First-principles data

gaseous hmds, name: bis(trimethylsilyl)aminyl radical; ωB97M-V//ωB97X-D3(BJ); N(2p) character of the attached electron's orbital at the anion's equilibrium geometry 74 %; C(2p) character of the attached electron's orbital at the anion's equilibrium geometry 15 %; C(2s) character of the attached electron's orbital at the anion's equilibrium geometry 4 %; root-mean-square orbital radius r$_{rms}$ of the excess electron (relaxed anion) 1.7 Å